Calculated properties

HSE06 predicts that Ce on Ga's site in Ga3AlP4 in P-43m (an ordered alloy) has a nearest-neighbour distance dNN of Ce (neighbour: P), charge 0 of 2.72 Å and a displacement of Ce from the lattice site in charge state 0 of 0.16 Å.